First-principles data

With r²SCAN, we obtain for Sc5Ni4Ag (space group P4/mmm) a shortest Sc–Ni bond length of 2.71 Å and a shortest Sc–Ag bond length of 2.97 Å.

Calculations on Ru(HF₂)F₃ (space group C2/c, #15) with HSE06 yield a calculated Eg of 3.32 eV.

Calculations on C₂O₅F₂ (space group P4₁2₁2, #92) with r2SCAN+rVV10 yield an average QTAIM charge of C of 2.40 e, an average QTAIM charge of O of -0.70 e and an average QTAIM charge of F of -0.65 e.

With r²SCAN, we obtain for MgCu2-type YbNi₂ an Im ε_inter at ħω = 3 eV of 14 and an Im ε_inter at ħω = 5 eV of 7.8.

Calculations on C₁₂H₇FeNO₃S₃ (space group P2₁, #4) with r2SCAN+rVV10 yield a CBM effective mass of 2.90 m0.

With r²SCAN, we obtain for MnNi₃ (space group Pmmn, #59) a Mn 3d PDOS per atom integrated over occupied states of 5.7, an EF-referenced center of mass of the occupied Mn 3d partial DOS of -2.55 eV, a Ni 3d PDOS per atom integrated over occupied states of 8.8 and an EF-referenced center of mass of the occupied Ni 3d partial DOS of -2.18 eV.

With r²SCAN, we obtain for Sr₂NF (strontium nitride fluoride) (space group R3m, #160) a mn* parallel to the (001) plane of 0.34 m0 and a conduction-band effective mass along c of 0.45 m0.

Calculations on Ta₂NbRu₃ (space group Pmma, #51) with r²SCAN yield a real part of the dielectric function at 633 nm of 9.0 and an imaginary dielectric function ε2(633 nm) of 30.

Calculations on Mg₃Zn₉Al₂ (space group Immm, #71) with r²SCAN yield a real part of the dielectric function at 633 nm of -18 and an imaginary dielectric function ε2(633 nm) of 37.

With r2SCAN+rVV10, we obtain for PtRh₅Te₁₂ (space group C2/m, #12) a heat of formation of -0.42 eV/atom.

Calculations on Tl2AgCu2F7 (space group I4/mmm) with r2SCAN+U yield an average atomic basin volume of thallium from Bader analysis of 28.1 Å3, an average atomic basin volume of silver from Bader analysis of 18.8 Å3, an average atomic basin volume of copper from Bader analysis of 8.3 Å3 and an average atomic basin volume of fluorine from Bader analysis of 12.6 Å3.

With r²SCAN, we obtain for Ni₂CoTe₂ (space group Ibam, #72) an unscreened intraband plasma energy of 3.36 eV, a lowest of the three principal unscreened plasma energies of 2.91 eV, an energy of the lowest plasmon mode of 18.46 eV, a negative of the ratio of the real to the imaginary part of the permittivity at 633 nm of 0.26, a solar absorptivity of the opaque material of 41 % and a daylight transmission at 10 nm thickness of 26 %.

With r²SCAN, we obtain for In12Ga3Sn (space group Pmmm) a σ_abs/V for a small spherical nanoparticle in water at λ = 400–700 nm of 3.6 μm²/μm³ and a σ_abs/V for a small spherical nanoparticle in water at λ = 700–1350 nm of 1.1 μm²/μm³.

With r2SCAN+rVV10 shifted to the HSE06 gap, we obtain for CsKMgCl₄ (space group P2₁/m, #11) a long-wavelength index of refraction of 1.60, an optical permittivity ε_opt of 2.56, a 589 nm refractive index of 1.62, a birefringence in the long-wavelength limit of 0.011, a birefringence at a wavelength of 589 nm of 0.011 and a V-number of 51.

With r2SCAN+rVV10, we obtain for SrAu₂Bi₂ (space group I4/mmm, #139) an Au 5d PDOS per atom integrated over occupied states of 9.7, an EF-referenced center of mass of the occupied Au 5d partial DOS of -4.51 eV, a Bi 6s PDOS per atom integrated over occupied states of 1.9, an EF-referenced center of mass of the occupied Bi 6s partial DOS of -11.01 eV, a Bi 6p PDOS per atom integrated over occupied states of 3.5 and an EF-referenced center of mass of the occupied Bi 6p partial DOS of -3.21 eV.

With r²SCAN, we obtain for CaAlH₅ (calcium aluminum pentahydride) (space group P2₁/c, #14) a shear modulus of 28.6 GPa, an E-modulus of 71.3 GPa, a ν of 0.25, a mass per unit volume of 1.73 g/cm^3, a modulus of hydrostatic compression of 46.1 GPa and an elastic anisotropy (universal index) of 1.2.